Formula; Symmetry; System; Method; Remark; Net spin on the atom (in its Voronoi cell) [electrons]
c-Si; -; selenium-tin pair (Se_Si–Sn_Si), charge +1, spin 1/2, about C3v symmetry, nucleus: Si with 4 Si at 2.35 to 2.36 Å, 3.87 Å from the atom with the most spin, mean of 3 alike; PBEsol on HSE06 geometries; probably depends on the cell's size; 0.007
4H-SiC; -; nitrogen-silicon pair (N_C–Si_C), 4H polytype, charge 0, spin 1/2, on the hexagonal site of C and the quasi-cubic site of C, about Cs symmetry, nucleus: C with 4 Si at 1.85 to 1.89 Å, 1.87 Å from the atom with the most spin, mean of 2 alike; r²SCAN on HSE06 geometries; this charge is never the stable one; 0.034
monoclinic HfO2; P21/c; Ir on Hf's site, charge -2, spin 1/2, about C1 symmetry, nucleus: Hf with 7 O at 2.04 to 2.30 Å, 3.59 Å from the atom with the most spin; PBEsol on HSE06 geometries; this charge is never the stable one; 0.009
ZrHfO4; Pc; tungsten-yttrium pair (W_Hf–Y_Zr), polar orthorhombic phase, Hf and Zr in alternate (001) planes, charge -1, spin 1, about C1 symmetry, nucleus: Zr with 7 O at 2.04 to 2.25 Å, 3.44 Å from the atom with the most spin; r²SCAN on HSE06 geometries; -; 0.007